Within DFT-PBEsol, orthorhombic Ba2SmCu3O7 (-2% biaxial strain in the (001) plane) is found to have a longest distance from Sm to its first shell of neighbours of 2.396 Å and a strain normal to the (001) plane of 1.824 %.